According to r2SCAN, an O atom (bonded to 4 In; 3.06 Å from the defect) at interstitial H (charge -1; as a hydroxyl; nearest metals Ga at 2.5 Å, In at 2.6 Å, In at 2.6 Å, Ga at 2.6 Å and In at 3.1 Å) in amorphous phase of In-Ga-Zn-O with 3:1:1 cation stoichiometry (remark: such values missed their lab check; a learned potential made the glass; metals trap two of the electrons, and in HSE06 such forms are almost never as stable as charge +1) has a quadrupole coupling C_Q of ¹⁷O of 1.49 MHz and a field-gradient asymmetry η of 0.73. At the harmonic transition-state theory on RPBE//rev-vdW-DF2 level, CH3CH2CH3* → CH3CHCH3* + H* on the Ni/Si-terminated NiSi(010) surface (lattice parameters b < a < c) shows a log10 of the backward rate constant in s⁻¹ (300 °C, per site at unit coverages) of -1.0 and a log10 of the reaction probability per collision from the gas (300 °C) of -17.5. According to DD-PBE0 on HSE06 geometries, a Ru-on-Zn substitution in wurtzite ZnO (charge 0, spin 2, about Cs symmetry, nucleus: Zn with 4 O at 1.96 to 1.97 Å, 3.15 Å from the atom with the most spin, mean of 2 alike) has a quadrupole coupling eQVzz/h of ⁶⁷Zn of -4.37 MHz and a net spin on the atom (in its Voronoi cell) of 0.011 electrons. At the RPBE//r²SCAN+rVV10 level, the reaction F(g) → F(surface) on initially bare Cu(100), after adsorbing 15.8 F per nm² (1.01 nm² cell) (remark: r2SCAN+rVV10 missed its lab check; a rebuilt layer, which a real surface needn't reach) shows a mean reaction energy (from zero up to this coverage) of -3.29 eV. According to HSE06, Li on Ga's site next to Zn on Ga's site in beta-Ga2O3 (space group C2/m) (charge 0, spin 1/2, on the Ga site with 4 O at a mean 1.84 Å and the Ga site with 4 O at a mean 1.84 Å, about C1 symmetry, nucleus: Li with 4 O at 1.85 to 2.11 Å, part of the defect, 1.93 Å from the atom with the most spin) has a principal ⁷Li hyperfine value (smallest in size) of 1.93 MHz, a principal ⁷Li hyperfine value (middle in size) of -4.82 MHz and a principal ⁷Li hyperfine value (largest in size) of -5.79 MHz. According to HSE06, an Au-on-In substitution in c-In2O3 (charge +1, spin 1/2, on the In site with 6 O at a mean 2.18 Å, about Ci symmetry, nucleus: In with 6 O at 2.12 to 2.27 Å, 3.38 Å from the atom with the most spin, mean of 2 alike) (remark: this charge is never the stable one; the sign means little, as η is near 1) has a quadrupole coupling eQVzz/h of ¹¹⁵In of 83.7 MHz and a field-gradient asymmetry η of 0.99. According to r2SCAN, a C–Ge defect pair (C_i–Ge_C) in diamond (C) (charge -2, Cs symmetry, local vibrational mode: the 3rd highest of 5 found about its light atoms, mostly of atoms other than the defect's C) (remark: the defect has a further local mode, which wasn't calculated) has a share of the mode's kinetic energy (on a C 1.33 Å from the defect's C) of 0.36, a share of the mode's kinetic energy (on a nearby C, the highest in share of 4 such) of 0.10, a share of the mode's kinetic energy (on a nearby C, the 2nd highest in share of 4 such) of 0.10, a share of the mode's kinetic energy (on a C 1.38 Å from the defect's C) of 0.07, a share of the mode's kinetic energy (on a nearby C, the 3rd highest in share of 4 such) of 0.05 and a share of the mode's kinetic energy (on a nearby C, the 4th highest in share of 4 such) of 0.03. At the r²SCAN on HSE06 geometries level, a W-on-Hf substitution in HfO2 (space group Pca21) (charge +1, spin 1/2, about C1 symmetry, nucleus: O with 1 W at 1.93 Å and 2 Hf at 2.21 to 2.22 Å, 1.93 Å from the atom with the most spin) (remark: the electron may be partly the host's own) shows a quadrupole coupling eQVzz/h of ¹⁷O of 3.97 MHz and a net spin on the atom (in its Voronoi cell) of 0.063 electrons. At the PBEsol on rescaled r²SCAN geometries level, one F atom captured by the Al monovacancy in Ti2AlC (space group P63/mmc) (remark: not checked against measurements) shows a log10 of the vacancies per host atom needed to trap half of the F (100 °C) of -23.0, a log10 of the vacancies per host atom needed to trap half of the F (400 °C) of -12.9 and a log10 of the vacancies per host atom needed to trap half of the F (800 °C) of -8.2. According to ωB97M-V//ωB97X-D3(BJ), the gas-phase ion-pair formation e⁻ + MgCp(vinyl) → Mg(vinyl)⁺ + Cp⁻ + e⁻ (remark: not checked against measurements) has a thermochemical threshold energy at 0 K of 8.51 eV. According to r2SCAN, a Zn–Mg defect pair (Zn_Ga–Mg_Ga) in wurtzite GaN (net spin 1 μB at charge -1 and 0 μB at charge -2) (remark: the pair isn't bound at some charges; from an extrapolated curve; such barriers missed their lab check, and real ones can be far lower) has a classical capture barrier from the configuration-coordinate curves (hole capture at charge -2) of 0.27 eV. At the HSE06-D3(BJ)//r²SCAN+rVV10 level, the etch reaction CrF3(s) + Hacac(g) → CrF2(acac)(g) + HF(g) of CrF3 in its bulk form (space group R-3c) (remark: only r2SCAN+rVV10 has a lab check's verdict) shows an overall reaction energy per atom removed of 2.68 eV. At the G0W0@ωB97X-D3(BJ)//ωB97X-D3(BJ) level, gaseous GeCl2(NCMe) (name: (acetonitrile)dichlorogermanium) (remark: not checked against measurements) shows a binding energy of occupied level 12 (counted from the highest, with levels of like energy grouped) of 23.5 eV, a binding energy of occupied level 13 (counted from the highest, with levels of like energy grouped) of 24.3 eV, a binding energy of occupied level 14 (counted from the highest, with levels of like energy grouped) of 26.0 eV and a binding energy of occupied level 15 (counted from the highest, with levels of like energy grouped) of 29.9 eV. At the r2SCAN level, O_i near the SiO2/GaN interface, both polar faces of GaN (3.0 Å into the GaN from interface 1, the Ga face, (0001), of GaN against SiO2, bonded to 4 Ga at charge +2, bonded to 3 Ga + 1 N at charge 0) (remark: one site in one model; includes a wider rearrangement of the stack; the defect moves or rebonds away from this site; the same calculation in HSE06 missed its lab check) shows an effective correlation energy U (charge +1) of 0.94 eV. At the HSE06 ΔSCF on r²SCAN geometries level, B on Si's site next to Be on Si's site in 4H-SiC (space group P63mc) (4H polytype, charge -1, on the Si site with 4 C at 1.89 to 1.90 Å, atom: Be with 3 C at 1.80 Å, part of the defect) (remark: such values missed their lab check, which had only other elements) shows a core-level Be 1s binding-energy shift (relative to Be on Si's site at charge -2) of 1.10 eV. According to r2SCAN, K migration by the interstitial mechanism in Si2N2O (space group Cmc21) (path: the lowest for long-range travel along one line, charge +1) (remark: not checked against measurements) has a migration barrier at a hydrostatic volume change of -1.5% of 0.916 eV, a migration barrier at a hydrostatic volume change of +1.5% of 0.881 eV, a migration barrier at -2% biaxial strain in the (001) plane of 0.967 eV, a migration barrier at +2% biaxial strain in the (001) plane of 0.837 eV, a migration barrier at -1% strain under uniaxial stress along [100] of 0.882 eV and a migration barrier at +1% strain under uniaxial stress along [100] of 0.918 eV. At the harmonic transition-state theory on rev-vdW-DF2 level, the reaction AlH2(N(CH3)2)* → AlH2* + N(CH3)2* on Al/Cu-terminated η2-CuAl(001) (axes b < c < a) (remark: this method missed its lab check on barriers) shows a log10 of the forward rate constant in s⁻¹ (200 °C) of 2.0, a log10 of the forward rate constant in s⁻¹ (300 °C) of 4.0, a log10 of the forward rate constant in s⁻¹ (400 °C) of 5.3, a log10 of the backward rate constant in s⁻¹ (300 °C, per site at unit coverages) of 7.5 and a log10 of the reaction probability per collision from the gas (300 °C) of 0.0. According to PBEsol, an isolated C adatom on Al(100) (remark: the same calculation in r2SCAN+rVV10 missed its lab check on barriers) has a hopping diffusion barrier in the easiest direction of 0.758 eV. At the CCSD(T)//ωB97X-D3(BJ) level, the gas-phase ligand exchange IrCl(CO)3 + Si2H6 → IrH(CO)3 + SiH3SiH2Cl (remark: not checked against measurements; its basis overbinds saddles with such heavy atoms, so the barrier is probably too low) shows a transition-state enthalpy at 298 K (relative to the separated reactants, singlet path, step 1 of 2) of 28.1 kJ/mol. According to r²SCAN+rVV10, a free-standing ZrO2 slab (parent phase: tetragonal P42/nmc, orientation: (101), cation layers: 6) (indexed on a 3.6 × 3.6 × 5.2 Å cell, bare, doped with 1 Ta for Zr and 1 N for O per 45 Å² cell, dopants in the second cation layer) (remark: not checked against measurements; the k-mesh can miss a band edge) has an ionisation energy (face near the dopants) of 6.33 eV, an ionisation energy (far face) of 7.14 eV, an electron affinity (face near the dopants) of 2.60 eV, an electron affinity (far face) of 3.42 eV and a computed band gap (counting any surface states) of 3.73 eV. At the r²SCAN with semicore states level, an O atom (bonded to 2 Ga and 1 Zn at 1.85 to 2.19 Å) in amorphous phase of In-Ga-Zn-O with 1:3:2 cation stoichiometry (defect-free, quenched sample 8) (remark: such values missed their lab check; a learned potential made the glass) shows a quadrupole coupling C_Q of ¹⁷O of -3.32 MHz. According to DD-PBE0 on HSE06 geometries, a Re-on-Si substitution in β-Si3N4 (charge +1, spin 1, about Cs symmetry, nucleus: Si with 4 N at 1.71 to 1.74 Å, 3.01 Å from the atom with the most spin, mean of 2 alike) (remark: the isotropic part lacks core polarization) has an isotropic ²⁹Si hyperfine coupling a of -10.3 MHz and an axial ²⁹Si hyperfine coupling b (A∥ = a + 2b) of -1.20 MHz. According to binary-encounter-Bethe (BEB) theory on Hartree-Fock orbitals with an ωB97M-V threshold, gaseous RuOCl2 (name: dichlorooxoruthenium) (remark: not checked against measurements; a ground state's spin is unsure) has an electron-impact ionization rate coefficient (Maxwellian electrons, kT = 2 eV) of 1.8e-16 m³/s. At the PBEsol on rescaled r²SCAN geometries level, a free-standing (110) slab, 1.17 nm thick, of Nb (space group Im-3m) (5 atomic layers, with 6.4 F atoms/nm² adsorbed in an ordered layer on the top face) shows a density of states at the Fermi level (per atom of the conductor) of 1.30 states/(eV atom). At the ωB97M-V/SMD//B3LYP-D4 level, Si-Si scission by F⁻(aq) (Si model cluster: SiH(SiH3)2-SiH3) (no further explicit waters, etchant at 1 mol/L, associative path) (remark: this method missed its lab check; no saddle was found, so a constrained structure stands in for it; with so few waters the separated reactants lie too high, so the etchant seems too reactive) shows a Gibbs energy of the second transition state relative to the separated reactants (Si-Si breaks, 25 °C) of 38.3 kJ/mol. According to DD-r²SCAN, an Au-on-Hf substitution in HfZrO4 (space group Pc) (net spin 0 μB at charge -1 and 1 μB at charge -2) (remark: such values missed their lab check) has an emission width at 0 K (electron capture at charge -1) of 0.66 eV. At the r²SCAN+rVV10 level, the etch step *OH + *OH → *O + H2O(g) (H2O forming from OH and a neighbouring OH; once the site has reacted with 2 HBr) on unmodified (001) face of monoclinic-phase ZrO2 (1.07 nm² cell) (remark: not checked against measurements; a higher saddle may lie on the way; the initial surface may have a lower form; the product is barely a minimum; the saddle covers only a later part of the step; the saddle covers only part of the step; the surface is metastable, as it has a lower form) shows a reverse barrier (from the adsorbed products) of 0.00 eV. According to r²SCAN+rVV10//rev-vdW-DF2, loss of one H from AlH3(N(CH3)3)* to form AlH2(N(CH3)3)* and H* on Al-terminated NiAl(100) (remark: the same calculation in rev-vdW-DF2 missed its lab check) has an activation barrier from the adsorbed reactant of 0.60 eV and an energy of the transition state relative to the gas-phase reactant of -2.56 eV. According to binary-encounter-Bethe (BEB) theory on G0W0 levels//ωB97X-D3(BJ), gaseous BH(CO) (name: carbonylhydridoboron) (remark: not checked against measurements) has a total electron-impact ionization cross section at 10 eV of 0.0681 Å², a total electron-impact ionization cross section at 12 eV of 0.354 Å², a total electron-impact ionization cross section at 15 eV of 0.744 Å², a total electron-impact ionization cross section at 20 eV of 1.78 Å², a total electron-impact ionization cross section at 30 eV of 3.51 Å² and a total electron-impact ionization cross section at 50 eV of 5.00 Å². According to PBEsol + Landauer transport, the ruthenium-containing Σ = 3 (112)[1-10] symmetrical tilt boundary in face-centred cubic Ir (substituting for Ir, 2.76 solute atoms per nm²) (remark: the same calculation in r2SCAN missed its lab check on pure metals' clean boundaries; the solute hardly binds there; the solute's site lies off the boundary plane; may not be converged) has a specific resistance added to the clean boundary's of 0.023 fΩ m², a specific resistance of 0.586 fΩ m², a mean electron reflection probability of 54.1 % and a Landauer conductance per area of 0.9238 ×10¹⁵ S/m². At the HISS level, substitutional hydrogen on an oxygen site, H_O, in amorphous indium silicon zinc oxide (In:Si:Zn = 3:1:2) (remark: a learned potential made the glass; not checked against measurements) shows a standard deviation over sites of the reaction energy per H of filling the vacancy from H2 gas (charge 0 when empty and +1 when filled, Fermi level at the conduction band minimum) of 0.63 eV and a standard deviation over sites of the reaction energy per H of filling the vacancy from H2 gas (charge +2 when empty and +1 when filled, Fermi level at the conduction band minimum) of 0.40 eV. At the G0W0@ωB97X-D3(BJ)//ωB97X-D3(BJ) level, gaseous ZnMe(O2CH) (name: (formato)(methyl)zinc) (remark: not checked against measurements) shows a binding energy of occupied level 8 (counted from the highest, with levels of like energy grouped) of 16.5 eV, a binding energy of occupied level 9 (counted from the highest, with levels of like energy grouped) of 17.4 eV, a binding energy of occupied level 10 (counted from the highest, with levels of like energy grouped) of 17.4 eV, a binding energy of occupied level 11 (counted from the highest, with levels of like energy grouped) of 17.7 eV, a binding energy of occupied level 12 (counted from the highest, with levels of like energy grouped) of 17.7 eV and a binding energy of occupied level 13 (counted from the highest, with levels of like energy grouped) of 20.5 eV.